{"compound": "Co3Se4", "space_group": "C2/m", "system": "(001) surface plane, 10.7 Å thin film", "method": "DFT (PBE)", "mean density of states in a window of roughly ±0.2 eV centred on EF [states/eV per atom]": 0.848, "degree of spin polarisation around EF [%]": -12.29, "largest atomic spin magnetic moment [Bohr magnetons]": 0.939}
{"compound": "WSiGe", "space_group": "Cmmm", "system": "(010) surface plane, 11.9 Å thin film", "method": "r2SCAN meta-GGA", "mean density of states in a window of roughly ±0.2 eV centred on EF [states/eV per atom]": 0.354}